DFT results

At the PBE+D3(BJ) level, MgB$_{2}$Br$_{8}$ [P$\bar{3}$m1, no. 164] shows a heat of formation of -0.75 eV/atom.

At the WC level, RbNa5S6 [Amm2] (-1.5% biaxial strain in the (010) plane) shows a mean atomic volume of 24.0 Å3/atom.

According to PBE, PdZnAl$_{6}$ [Pmmm, no. 47] (-2% uniaxial strain along [100]) has a mean atomic volume of 15.7 Å3/atom.

At the SevenNet-0 (machine-learned potential) level, Zr$_{3}$NbC$_{4}$ [R$\bar{3}$m, no. 166] (+2% biaxial strain in the (0001) plane) shows a strain-induced change in total energy of 12.98 meV/atom and a ⟨σ$_{∥}$⟩ (tension positive) of 8.081 GPa.

According to rev-vdW-DF2, SnPtSe$_{4}$ [P2/c, no. 13] (-2.4% uniaxial strain along [010], other dimensions held) has a mean nearest-neighbour distance of 2.556 angstrom, a shortest bond length from Sn to its first coordination sphere of 2.696 angstrom and a first-shell Sn bond distance (max.) of 2.754 angstrom.

In the lab, ZrO2 (tetragonal, P42/nmc) shows a smallest direct gap of 5.87 eV (film, nanostructure, 5 nm layers in Al2O3 nanolaminate, Al2O3 absorption subtracted, optical transmission and reflection). According to r2SCAN, tetragonal ZrO$_{2}$ has a calculated E$_{g}$^dir of 4.662 eV.

At the PBEsol level, Pb2GaNbO6 [P4/mmm] shows a frequency of the lowest Γ-point optical mode (negative values denote imaginary frequencies) of -125.0 cm^-1.

At the GFN1-xTB (tight binding) level, VTiCN [R3m] shows a mean atomic volume of 8.8 Å3/atom.

At the PBE+U level, CoZr2O5 [Cmcm] shows a net magnetic moment μ of 0.38 μB per atom.

At the PBEsol level, Rb$_{2}$ScAgCl$_{6}$ [P4/mmm, no. 123] (+1% uniaxial strain along [110]) shows a unit cell dimension a of 7.384 angstrom, a c-axis lattice parameter of 5.014 angstrom, a ρ of 3.259 g/cm3, a mean nearest-neighbour distance of 2.694 angstrom, a shortest bond length from Rb to its first coordination sphere of 3.613 angstrom and a first-shell Rb bond distance (max.) of 3.692 angstrom.

At the LDA level, InOOH-type HScO$_{2}$ shows a calculated band gap of 4.28 eV.

According to PBE, orthorhombic Co2 Si1 Sm1 [Pnma] (remark: 4f levels left out) has a calculated E$_{CBM}$ − E$_{VBM}$ over the mesh k-points only (may exceed the true E$_{g}$, taken as 0 if below 0.1 eV) of 0.00 eV.

According to PBEsol, ordered Zr$_{0.75}$Hf$_{0.25}$O$_{2}$ [P$\bar{4}$m2, no. 115] (+2% biaxial strain in the (001) plane, other dimensions held) has a strain-induced change in total energy of 15.27 meV/atom and a ⟨σ$_{∥}$⟩ (tension positive) of 11.16 GPa.

At the SCAN level, a 2D slab of Hf$_{2}$ZrS$_{6}$ (+2% biaxial strain in its plane) (remark: doubtful) shows a m$_{e}$* of 0.52 m0.

According to WC, Co3Au3Sn2 [Amm2] has a net magnetic moment μ of 0.52 μB per atom.

According to PET-OMAD-S (machine-learned potential), Ti$_{2}$Nb$_{2}$CN$_{3}$ [Pmmm, no. 47] has a mean atomic volume of 10.1 Å3/atom.

According to PBE, InGa$_{2}$P$_{2}$As [Imm2, no. 44] (+2.4% uniaxial strain along [100], other dimensions held) has a calculated E$_{g}$^dir of 0.693 eV.

At the PBEsol level, Ta$_{2}$NbPS$_{10}$ [Pmm2, no. 25] (at 1 GPa) (remark: doubtful: the cell's symmetry or starting geometry may have kept it from a lower structure) shows a first-shell Ta bond distance (max.) of 2.654 angstrom and a volumetric change of -1.395 %.

At the PBEsol level, RbAgO [P4/nmm] shows a m$_{e}$* of 0.64 m0.

According to PBE, Hf$_{2}$Ti$_{2}$NbN$_{5}$ [Cm, no. 8] (remark: doubtful: it includes the strain energy of another functional's geometry) has a heat of formation of -1.57 eV/atom.

Experiment gives Ni3Sb (δ, Pmmn) a formation enthalpy of -75.3 kJ/mol, or -0.195 eV/atom. According to r2SCAN, Ni$_{3}$Sb [P6$_{3}$/mmc, no. 194] has a heat of formation of -0.08 eV/atom.

In experiments on ZrN (Fm-3m), the C44 is 138 GPa (rock salt). According to PBEsol, rock-salt ZrN has a C$_{44}$ of 124.8 GPa.

At the PBEsol level, ordered Ta$_{0.5}$Nb$_{0.5}$ZrSi$_{2}$ [Pmmm, no. 47] shows a ρ of 7.177 g/cm3, a mean nearest-neighbour distance of 2.653 angstrom, a unit cell dimension a of 3.707 angstrom, a unit cell dimension b of 4.671 angstrom, a c-axis lattice parameter of 7.598 angstrom and an average nearest-neighbor distance at the 12-coordinate Ta site of 2.880 angstrom.

According to PBEsol, cubic PbHfO3 [Pm-3m] (at 4 GPa) has a m$_{e}$* of 0.26 m0.

At the GLLB-SC level, BaCaF2Cl2 [R-3m] (at 4 GPa) shows a calculated E$_{g}$^dir of 7.294 eV.

At the MEAM (force field) level, L10 FePd shows a ΔE relative to the CuPt-type structure of -64.18 meV/atom.

At the PBEsol level, Ge$_{5}$Si$_{7}$ [Pmm2, no. 25] (remark: doubtful) shows a m$_{e}$* of 0.27 m0.

According to PBEsol, CaBi$_{3}$ [Pm$\bar{3}$m, no. 221] has a mean atomic volume of 29.7 Å3/atom.

According to PBEsol, MgCdHfGeO$_{6}$ [R3, no. 146] has a heat of formation of -2.40 eV/atom.

At the PET-MAD-S 1.6 (machine-learned potential) level, W3MoO12 [Amm2] (-2.4% uniaxial strain along [010]) shows a mean atomic volume of 13.9 Å3/atom.

According to revTPSS, ordered PtSi$_{0.25}$Ge$_{0.75}$ [Pm, no. 6] has a calculated band gap of 0.00 eV.

At the PET-OMat-S+D3(BJ) (machine-learned potential) level, TiSiC$_{2}$ [P6$_{3}$mc, no. 186] shows a heat of formation of -0.10 eV/atom.